Calculated properties

Compound; Symmetry; System; Method; Remark; Result
tetragonal Bi2LaPd; P4/nmm, No. 129; (101) facet, d_slab = 8.4 Å; r²SCAN+SOC; -; N(E) within ~0.2 eV of E_F 0.669 states/eV per atom
tetragonal Au4BiPd4; I4/mmm, No. 139; (110) facet, d_slab = 12.3 Å; r²SCAN; -; N(E) within ~0.2 eV of E_F 0.360 states/eV per atom
rhombohedral AgAu2Zn4; R-3m, No. 166; (10-11) facet, d_slab = 11.1 Å; r²SCAN; -; N(E) within ~0.2 eV of E_F 0.292 states/eV per atom
triclinic Ir2MnNi6; P-1, No. 2; (001) facet, d_slab = 10.8 Å; GGA-PBEsol; not the ground state; "N(E) within ~0.2 eV of E_F 1.682 states/eV per atom; electron spin polarization in an energy window around E_F -4.41 %; maximum site-projected spin moment 2.521 μB"
C2Hf4InSb; -; (11-20)-oriented slab, thickness: approx. 8 Å, indexing: ordered cell, substitution: Bi for outermost Sb; N12; -; N(E) within ~0.2 eV of E_F 0.542 states/eV per atom
tetragonal ordered Hf0.75Zr0.25Fe; P4/mmm, No. 123; -; GGA-PBEsol; doubtful; N(E) within ~0.2 eV of E_F 0.459 states/eV per atom
orthorhombic B2MoSc; Amm2, No. 38; (010) facet, d_slab = 9.7 Å; GGA-PBEsol; -; N(E) within ~0.2 eV of E_F 0.662 states/eV per atom
ZrNb4Mn5; P4/mmm; (101) surface, 6.0 Å film; HSE; -; "N(E) within ~0.2 eV of E_F 0.438 states/eV per atom; electron spin polarization in an energy window around E_F -0.10 %; maximum site-projected spin moment 4.222 μB"
tetragonal Ni2P2U; I4/mmm, No. 139; (100) facet, d_slab = 3.7 Å; LDA; -; "N(E) within ~0.2 eV of E_F 1.849 states/eV per atom; electron spin polarization in an energy window around E_F 50.29 %; maximum site-projected spin moment 1.850 μB"
CaNbRh2; -; (110)-oriented slab, approximately 9 Å thick, indexed in the unit cell of the ordered structure; LDA; -; N(E) within ~0.2 eV of E_F 0.845 states/eV per atom
L21 GaNi2Ti; -; (110) facet, d_slab = 8.2 Å; r²SCAN; -; N(E) within ~0.2 eV of E_F 0.654 states/eV per atom
monoclinic AlFeNi4; C2/m, No. 12; (100) facet, d_slab = 11.4 Å; r²SCAN; -; "N(E) within ~0.2 eV of E_F 0.713 states/eV per atom; electron spin polarization in an energy window around E_F -51.22 %; maximum site-projected spin moment 3.006 μB"
Ir2Ni; I4/mmm; (101) surface, 10.4 Å film; r²SCAN; -; N(E) within ~0.2 eV of E_F 1.284 states/eV per atom
Ga2Nb3Ti; -; (010)-oriented slab, approximately 13 Å thick, indexed in the unit cell of the ordered structure; r²SCAN; -; N(E) within ~0.2 eV of E_F 0.928 states/eV per atom
tetragonal CuTe4Y5; I4/m, No. 87; -; HSE; -; N(E) within ~0.2 eV of E_F 0.305 states/eV per atom
orthorhombic Co4NiPt3; Immm, No. 71; (010) facet, d_slab = 3.7 Å; HSE; -; "N(E) within ~0.2 eV of E_F 0.292 states/eV per atom; electron spin polarization in an energy window around E_F -35.13 %; maximum site-projected spin moment 2.406 μB"
tetragonal Au2Mg2Y; I4/mmm, No. 139; -; r²SCAN; -; N(E) within ~0.2 eV of E_F 0.499 states/eV per atom
orthorhombic CaSnZn; Pnma, No. 62; (001) facet, d_slab = 15.9 Å; r²SCAN; -; N(E) within ~0.2 eV of E_F 0.229 states/eV per atom
tetragonal NbO4V; P-421m, No. 113; (100) facet, d_slab = 4.7 Å; GGA-PBEsol; -; "N(E) within ~0.2 eV of E_F 0.503 states/eV per atom; electron spin polarization in an energy window around E_F 98.81 %; maximum site-projected spin moment 1.672 μB"
tetragonal Ga3Mn2; P4/m, No. 83; (110) facet, d_slab = 8.5 Å; GGA-PBEsol; doubtful; "N(E) within ~0.2 eV of E_F 0.725 states/eV per atom; electron spin polarization in an energy window around E_F -20.85 %"
orthorhombic Si6V2W; C222, No. 21; (001) facet, d_slab = 19.1 Å; HSE; -; N(E) within ~0.2 eV of E_F 0.398 states/eV per atom
orthorhombic Cu5Ni; Amm2, No. 38; -; HSE; -; N(E) within ~0.2 eV of E_F 0.289 states/eV per atom
hexagonal PdSn; P63/mmc, No. 194; (10-10) facet, d_slab = 3.5 Å; r²SCAN+rVV10; -; N(E) within ~0.2 eV of E_F 0.566 states/eV per atom
tetragonal Mo3Nb2Ta; P4/mmm, No. 123; (101) facet, d_slab = 9.1 Å; GGA-PBEsol; -; N(E) within ~0.2 eV of E_F 0.869 states/eV per atom